DFT results

* tetragonal CsAgF2 in I4/mcm: r2SCAN enthalpy of formation -2.0 eV/atom
* MoAl5B2C2 in P-6m2, no spin: r2SCAN density 3.75 g/cc, cohesive energy per atom 5.16 eV/atom, DOS at the Fermi level 0.22 per eV per atom